Simulation summary

Crystal	Case	Theory	Remark	log10 of the net turnover frequency in s⁻¹ at 150 °C, neglecting competing reactions	log10 of the net turnover frequency in s⁻¹ at 250 °C, neglecting competing reactions	log10 of the net turnover frequency in s⁻¹ at 350 °C, neglecting competing reactions
a-SiO2 slab with 4.1 surface OH per nm²	reaction [C11H19O2]* + Mo(CO)6 → [C11H19O2]Mo(CO)5* + CO at a full inhibitor layer of 2,2,6,6-tetramethyl-3,5-heptanedione (enol) (bound by Hthd + OH* → C11H19O2* + H2O; 1.4 per nm²), 1.45 nm² cell, gas at 10 Pa	transition-state theory on ωB97M-V//r2SCAN+rVV10	not checked against measurements; an unconfirmed saddle; one patch of a glass that a learned potential made; the reference layer relaxed to a lower form; the slab has a lower form; with estimated vibrations	-17.9	-14.5	-12.3